* LiMnAlH6 (P21/c): r2SCAN effective mass of holes in the a direction 6.8 m_0, hole effective mass along the b axis 21 m_0
* tetragonal Y2MnIr4Ge3 (P-4m2, tetragonal): r2SCAN occupation n_4s per Ge atom 1.4, germanium 4s band centre (filled states only, Fermi level at zero) -9.80 eV, occupation n_4p per Ge atom 2.9, germanium 4p band centre (filled states only, Fermi level at zero) -4.27 eV
* monoclinic CaPdGeO5 (C2/c, monoclinic): r2SCAN band gap pressure coefficient 7.5 meV/GPa, calculated ∂Eg/∂(ln V) -0.85 eV, calculated derivative of the smallest direct gap with respect to ln V -1.57 eV, K 114 GPa
* WRh4Pt7 (P-1): r2SCAN W 5d contribution to N(EF) in states per eV per W atom 0.71, Rh 4d contribution to N(EF) in states per eV per Rh atom 1.69, Pt 5d contribution to N(EF) in states per eV per Pt atom 0.94
* monoclinic Ba3Mg2Zn4 (C2/m, monoclinic): r2SCAN closest Mg–Zn contact distance 2.70 Å, closest Ba–Zn contact distance 3.40 Å
* monoclinic BaSr3Pt2 (C2/m, monoclinic): r2SCAN+rVV10 Fermi-level density of states g(EF) in the presence of SOC 0.41 per eV per atom
* Sr3Ga2(SeO3)6 (R-3c): r2SCAN volume 14.9 Å³ per atom
* tetragonal MnCu5Al2 (P4/mmm, tetragonal): r2SCAN density of states at the Fermi level 0.26 per eV per atom
* tetragonal Ba2BiCu3O6 (P4/mmm, tetragonal): r2SCAN+U energy above the ground-state hull 38 meV per atom, theoretical density 7.05 g/cc, ΔHf (incl. SOC) -1.585 eV atom⁻¹
* KBa2USe5 (Immm): r2SCAN+rVV10 U-site μ_spin magnitude (incl. SOC) 1.17 μB
* orthorhombic BaTe2O6 (Cmcm, orthorhombic): r2SCAN conduction-band effective mass 1.10 m_0
* Cs2TlAcCl6 (P21/c): r2SCAN+rVV10 volume 37.5 Å³ per atom